| Crystal | Space group | Case | Theory | κph ∥ c (300 K, BTE, r2SCAN) [W/m-K] |
|---|---|---|---|---|
| Cs4SnTe2Se | Cm | temperature: 300 | r²SCAN+rVV10 | 0.25 |